First-principles data

IrRhCoAl₃ (P4mm); GGA-PBEsol; magnetic moment 0.04 Bohr magnetons per atom